Computed values

At the PBEsol ΔSCF on r2SCAN+rVV10 geometries level, a surface F atom (bonded to Si, and to Al of the adsorbate; level with the adsorbate-free surface's top heavy atom) beside reacted AlCl3 (split into AlCl2F (with F from the slab, on F) and Cl (on Si)) on Si(100)-(2×1), with one F on each dimer atom (coverage 0.85 per nm²) (remark: its lab check passed, but had no case like this; other products may be lower) shows a core-level F 1s binding energy (from the vacuum level of the adsorbate-free surface, calibrated to one measured line) of 693.03 eV. According to ωB97M-V//ωB97X-D3(BJ), the process e⁻ + BF2(OH2) → BF(OH2)⁻ + F (DEA, gas phase, product anion as loosely associated fragments) (remark: not checked against measurements) has a thermochemical threshold energy at 0 K of 2.62 eV. According to r2SCAN+rVV10, the etch step H2O2(g) → H2O (near the surface, with no covalent bond to it) + O (on its neighbour Si and a further Si), with the surface's Si-Si parted (the first reaction of H2O2 near the Ge-Si back bond of (*Si)2(*SiH)GeH) on 2×1-reconstructed Si0.5Ge0.5(100) surface, one H per dimer atom (at a site where one Si atom starts bonded to Si at 2.35, Ge at 2.38, Ge at 2.40, Ge at 2.41 Å, 1.22 nm² cell) (remark: this method missed its lab check on barriers; another bond may react more easily; one random arrangement of the alloy) has an activation barrier (from the adsorbed state) of 0.59 eV, a transition-state energy (relative to the separated reactants) of 0.29 eV, a reverse barrier of 5.38 eV and an overall barrier (largest rise from any state to a later one) of 0.59 eV. According to transition-state theory on HSE06-D3(BJ)//r2SCAN+rVV10, the reaction O-InMe(dmp)* + H2O → O-In(OH)(dmp)* + CH4 (co-reactant's ligand exchange; following O-H* + InMe2(dmp) → O-InMe(dmp)* + CH4; the grafted In is bonded to two O of the surface; dmp = 3-dimethylaminopropyl) on a-InGaZnO4 slab with a surface OH concentration of 6.9 per nm² (1.16 nm² surface cell) (remark: r2SCAN+rVV10 missed its lab check on barriers; one patch of a glass that a learned potential made; the barrier may be largely the molecule's release from another site) has a log10 of the rate constant of crossing the barrier in s⁻¹ (from the adsorbed state, 300 °C) of 1.3 and a log10 of the rate constant of crossing the barrier in s⁻¹ (from the adsorbed state, 400 °C) of 3.1. According to rev-vdW-DF2, an ordered monolayer of the thiol C10H5F17S (R-SH → RS* + H*, R = 1H,1H,2H,2H-perfluorodecyl, H* on a surface anion) on clean (-111) surface of monoclinic HfO2 (surface density 3.44 molecules per nm², 3 in each cell) (remark: this kind of calculation missed its lab check; such tilts were far too large; protons moved, so the layer isn't quite the equation's product) has a mean tilt of the tails from the surface normal of 33.7 degrees. According to PBEsol ΔSCF on r2SCAN geometries, an As-on-Ge substitution in rutile GeO2 in P4_2/mnm (charge -1, atom: Ge with 6 O at 1.84 to 1.93 Å, 2.9 Å from the defect) (remark: such values missed their lab check) has a core-level Ge 2p binding-energy shift (relative to the perfect crystal) of -0.53 eV. At the RPBE//r2SCAN+rVV10 level, the reaction O-H* + Ta(NMe2)5 → O-Ta(NMe2)4* + HNMe2 (first ligand exchange) on amorphous Ta2O5 with 4.7 OH per nm² (1.27 nm² cell) (remark: not checked against measurements; one patch of a glass that a learned potential made) shows an adsorption energy before reaction (negative if bound) of 0.72 eV, a reaction energy (from the separated reactants to the separated products) of -1.03 eV, a reaction energy (from the separated reactants to the separated products, at the best site found) of -0.03 eV, a reaction energy (from the separated reactants to the adsorbed products, before desorption) of -0.87 eV and a desorption energy of the gaseous product of -0.16 eV. According to harmonic transition-state theory on optB88-vdW//rev-vdW-DF2, SiClCH2CHCH2(ads) → SiCH2CHCH2(ads) + Cl(ads) on Si-terminated RhSi(011) (MnP type, axes b < a < c) (remark: the same calculation in rev-vdW-DF2 missed its lab check on barriers) has a log10 of the forward rate constant in s⁻¹ (200 °C) of 10.6, a log10 of the forward rate constant in s⁻¹ (300 °C) of 11.1, a log10 of the forward rate constant in s⁻¹ (400 °C) of 11.5 and a log10 of the backward rate constant in s⁻¹ (300 °C, per site at unit coverages) of 8.9. According to r2SCAN, an In atom (neighbours O at 2.08, 2.09, 2.11, 2.28 and 2.34 Å; nearest metal Zn at 3.04 Å; 4.16 Å from the defect) at an O vacancy (charge +1; the missing O was bonded to 1 In and 3 Zn; nearest metals Zn at 1.5 Å, Zn at 2.1 Å, In at 2.5 Å, Zn at 3.5 Å and Ga at 3.6 Å) in In-Ga-Zn oxide (amorphous, 2:1:2 metal atomic ratio) (remark: a learned potential made the glass; it may ionize in a larger cell; this form is never the stable one in HSE06) has a net s spin on the atom (in its PAW sphere) of 0.003 electrons, a net p spin on the atom (in its PAW sphere) of 0.000 electrons and a net d spin on the atom (in its PAW sphere) of 0.000 electrons. According to optB88-vdW//rev-vdW-DF2, the reaction Ru(acac)* → Ru(CH3C(O)CHC(CH2)O)* + H* on Ru(0001) (acac: acetylacetonate) (remark: the same calculation in rev-vdW-DF2 missed its lab check) has an activation barrier from the adsorbed reactant of 0.43 eV. At the a collision-limit estimate on PBE0-D3(BJ) level, the gas-phase reaction InMe3(OMe2) → InMe3 + Me2O (remark: not checked against measurements) shows a log10 of an upper bound on the high-pressure rate constant in s⁻¹ (200 °C) of 12.6. At the r2SCAN level, an In atom (bonded to 5 O; to 6 O without the defect; 3.68 Å from the defect) at interstitial H (charge -1; as H on metal; nearest metals Ga at 1.7 Å, In at 2.0 Å, Ga at 3.3 Å, In at 3.3 Å and In at 3.4 Å) in amorphous In-Ga oxide (In:Ga = 1:1) (remark: not checked against measurements; a learned potential made the glass; usually not the lowest form at this charge; without the cell's charged background, about 0.2 eV higher per unit of positive charge; with the core hole its sign may differ) shows an initial-state In 1s binding-energy shift (relative to its element's mean in the defect-free film) of -0.70 eV and an initial-state In 1s binding-energy shift (relative to the same atom without the defect) of -0.19 eV.